Simulation summary

Task: estimate the r2SCAN+rVV10 result for C12H8Cl2N2O5 (Cc).
Answer: mean Bader atomic volume of carbon 8.4 Å3, mean Bader atomic volume of hydrogen 3.7 Å3, mean Bader atomic volume of oxygen 16.3 Å3, mean Bader atomic volume of nitrogen 14.7 Å3 and mean Bader atomic volume of chlorine 27.3 Å3

Q: What does r2SCAN give for UO2(SeO4) (P21/c)?
A: The mean Bader atomic volume of uranium is 14.5 Å3, the mean Bader atomic volume of selenium is 8.1 Å3 and the mean Bader atomic volume of oxygen is 16.6 Å3.

Q: What does r2SCAN give for MgRhPtSn (I-4m2)?
A: The mean Bader atomic volume of magnesium is 5.2 Å3, the mean Bader atomic volume of rhodium is 19.7 Å3, the mean Bader atomic volume of platinum is 22.9 Å3 and the mean Bader atomic volume of tin is 16.7 Å3.

Q: What does r2SCAN give for ordered Ga0.7Al0.3 (P-1)?
A: The mean Bader atomic volume of gallium is 19.8 Å3 and the mean Bader atomic volume of aluminum is 13.0 Å3.

Q: What does r2SCAN+U give for Cu2NbV3(PO4)6 (P1)?
A: The mean Bader atomic volume of copper is 13.6 Å3, the mean Bader atomic volume of niobium is 8.8 Å3, the mean Bader atomic volume of vanadium is 7.6 Å3, the mean Bader atomic volume of phosphorus is 2.8 Å3 and the mean Bader atomic volume of oxygen is 15.5 Å3.

Task: estimate the r2SCAN+rVV10 result for C2H7CuNO6P2 (P2_1/c).
Answer: mean Bader atomic volume of nitrogen 9.8 Å3, mean Bader atomic volume of hydrogen 4.0 Å3, mean Bader atomic volume of copper 9.9 Å3, mean Bader atomic volume of carbon 10.0 Å3, mean Bader atomic volume of phosphorus 3.5 Å3 and mean Bader atomic volume of oxygen 16.6 Å3

Q: What does r2SCAN give for PdPt14Cu (Amm2)?
A: The mean Bader atomic volume of palladium is 13.9 Å3, the mean Bader atomic volume of platinum is 15.5 Å3 and the mean Bader atomic volume of copper is 10.3 Å3.

Q: What does r2SCAN+rVV10 give for V3O6(AsO4) (P-4m2)?
A: The mean Bader atomic volume of vanadium is 6.9 Å3, the mean Bader atomic volume of arsenic is 7.5 Å3 and the mean Bader atomic volume of oxygen is 14.4 Å3.

Q: What does r2SCAN+rVV10 give for Cs2K3NiAs2 (P6_3/mmc)?
A: The mean Bader atomic volume of cesium is 43.8 Å3, the mean Bader atomic volume of potassium is 24.7 Å3, the mean Bader atomic volume of nickel is 27.8 Å3 and the mean Bader atomic volume of arsenic is 48.4 Å3.

Q: What does r2SCAN+rVV10 give for zinc aluminum telluride (ZnAl2Te4) (Fd-3m)?
A: The mean Bader atomic volume of zinc is 17.4 Å3, the mean Bader atomic volume of aluminum is 7.3 Å3 and the mean Bader atomic volume of tellurium is 39.5 Å3.

Task: estimate the r2SCAN result for AuRu(SO4)2 (P-1).
Answer: mean Bader atomic volume of gold 31.7 Å3, mean Bader atomic volume of ruthenium 12.0 Å3, mean Bader atomic volume of sulfur 3.6 Å3 and mean Bader atomic volume of oxygen 14.3 Å3

Q: What does r2SCAN+U give for fluor-buergerite (NaFe3Al6Si6O21(BO3)3F)?
A: The mean Bader atomic volume of fluorine is 13.8 Å3.

Q: What does r2SCAN give for Ti3TaGa2N2 (P3m1)?
A: The mean Bader atomic volume of titanium is 9.7 Å3, the mean Bader atomic volume of tantalum is 14.2 Å3, the mean Bader atomic volume of gallium is 19.8 Å3 and the mean Bader atomic volume of nitrogen is 10.9 Å3.

Task: estimate the r2SCAN result for NdOs2Si2 (I4/mmm).
Answer: mean Bader atomic volume of neodymium 18.1 Å3, mean Bader atomic volume of osmium 21.6 Å3 and mean Bader atomic volume of silicon 12.8 Å3

Task: estimate the r2SCAN result for LaRh2GaSi (P4/nmm).
Answer: mean Bader atomic volume of lanthanum 20.2 Å3, mean Bader atomic volume of rhodium 20.5 Å3, mean Bader atomic volume of gallium 15.3 Å3 and mean Bader atomic volume of silicon 13.8 Å3

Task: estimate the r2SCAN result for SrMgRh (P-62m).
Answer: mean Bader atomic volume of strontium 19.3 Å3, mean Bader atomic volume of magnesium 9.1 Å3 and mean Bader atomic volume of rhodium 41.0 Å3

Q: What does r2SCAN give for La2Si2O7 (P21/c)?
A: The mean Bader atomic volume of lanthanum is 19.4 Å3, the mean Bader atomic volume of silicon is 2.8 Å3 and the mean Bader atomic volume of oxygen is 16.5 Å3.

Q: What does r2SCAN give for La2ZrS5 (Pnma)?
A: The mean Bader atomic volume of lanthanum is 20.0 Å3, the mean Bader atomic volume of zirconium is 12.6 Å3 and the mean Bader atomic volume of sulfur is 25.0 Å3.

Q: What does r2SCAN give for VFe4Al3 (P4/mmm)?
A: The mean Bader atomic volume of vanadium is 9.1 Å3, the mean Bader atomic volume of iron is 16.7 Å3 and the mean Bader atomic volume of aluminum is 6.5 Å3.

Task: estimate the r2SCAN+U result for CrP2O7 (C2/c).
Answer: mean Bader atomic volume of chromium 6.8 Å3, mean Bader atomic volume of phosphorus 2.7 Å3 and mean Bader atomic volume of oxygen 14.2 Å3

Task: estimate the r2SCAN result for Co2Ga (Pnma).
Answer: mean Bader atomic volume of cobalt 11.7 Å3 and mean Bader atomic volume of gallium 12.3 Å3

Q: What does r2SCAN give for Ti5Rh6Cu (Immm)?
A: The mean Bader atomic volume of titanium is 9.2 Å3, the mean Bader atomic volume of rhodium is 19.0 Å3 and the mean Bader atomic volume of copper is 12.6 Å3.

Q: What does r2SCAN give for Hf2PtCu3 (P4mm)?
A: The mean Bader atomic volume of hafnium is 13.4 Å3, the mean Bader atomic volume of platinum is 21.2 Å3 and the mean Bader atomic volume of copper is 15.1 Å3.

Q: What does r2SCAN give for potassium tetrafluoroindate (KInF4) (Pnma)?
A: The mean Bader atomic volume of potassium is 19.8 Å3, the mean Bader atomic volume of indium is 11.2 Å3 and the mean Bader atomic volume of fluorine is 16.5 Å3.